hexagonal Ga3Ba2Si in P-6m2, (11-20) slab, t_film = 8.6 Å | HSE06 | WF 3.11 eV
monoclinic Ru2Si in C2/m | HSE06 | electronic DOS in a window of about ±0.2 eV centered on the Fermi energy 0.439 states/eV per atom
beta-PbO in Pbcm | HSE06+D3 | direction-averaged hole mass mh (harmonic mean) 4.323 m₀
rock-salt AlN, Au at the Al position, 1 out of 16 | HSE06 | calculated largest eigenvalue gap in the neighborhood of the Fermi level 2.478 eV | calculated energy separation between the highest filled and lowest empty states 1.597 eV | total magnetization of the cell 2 μ_B | maximum spin magnetic moment on a single atom 0.824 μ_B; vs experimental value: undoped AlN (P63mc): band gap = 6.1 eV